DFT results

* Ca2SnTe3 (space group P-3m1): WC CBM effective mass 0.20 m0
* hexagonal KIBr2 (space group #194): DFT (LDA) CBM effective mass 0.64 m0